Task: estimate the DFT-r2SCAN result for ZrBiSbO6 (P-31c, #163).
Answer: electron mass (in the ab plane) 0.44 m_e and electron mass (along c) 0.81 m_e

Q: What does DFT-r2SCAN give for RhPdRbF6 (Imma, #74)?
A: The electron mass (along b) is 0.86 m_e.

Task: estimate the r2SCAN+U result for Fe4BaO7 (P6_3/m, #176).
Answer: electron mass (in the ab plane) 3.3 m_e and electron mass (along c) 41 m_e

Task: estimate the r2SCAN+rVV10 result for SnK2AsH (P2_1/m, #11).
Answer: electron mass (along b) 0.11 m_e, electron mass (at 6° from [10−1]) 0.25 m_e and electron mass (at 22° from the normal to the bc plane) 1.8 m_e

Task: estimate the DFT-r2SCAN result for CaCe2PN5 (I4/mcm).
Answer: electron mass (in the ab plane) 11 m_e and electron mass (along c) 8.1 m_e

Q: What does r2SCAN+rVV10 give for TcLi2I6 (R-3, #148)?
A: The electron mass (in the ab plane) is 3.3 m_e and the electron mass (along c) is 2.8 m_e.

Q: What does DFT-r2SCAN give for Li4Y3BiSe8 (R-3m)?
A: The electron mass (in the ab plane) is 0.57 m_e and the electron mass (along c) is 0.73 m_e.

Task: estimate the r2SCAN+rVV10 result for HgK2Rb2P2 (R-3m, #166).
Answer: electron mass (in the ab plane) 0.35 m_e and electron mass (along c) 0.28 m_e